Simulation summary

HSE12s+SOC run on Sn3S3Se2Te [#8], free-standing 2D crystal, 1 layer (remark: doubtful) finished: electron affinity χ = 5.40 eV
rVV10+SOC run on Li2UBr6 [P-31c], sheet, 1 layer (remark: not the ground state) finished: electron affinity χ = 5.35 eV
DFT-PBEsol run on (11-20) BeZn3Se4 surface [#160], 5.8 Å film finished: electron affinity χ = 3.90 eV
HSE12s+SOC run on FrLiPo [P4/nmm], (100) surface, 10.3 Å film finished: electron affinity χ = 2.19 eV
r2SCAN+D3(BJ) run on bismuth telluride, free-standing 2D crystal finished: electron affinity χ = 4.15 eV
rev-vdW-DF2 run on (10-10) Ge5Si surface [#189], 11.9 Å film, hydrogen-capped finished: electron affinity χ = 3.68 eV
hybrid DFT (HSE06) run on (010) Ag2SiSe3 surface [#14], 10.3 Å film finished: electron affinity χ = 3.54 eV
r2SCAN+D3(BJ) run on Al2BP3 [Imm2], (100) surface, 5.4 Å film finished: electron affinity χ = 5.13 eV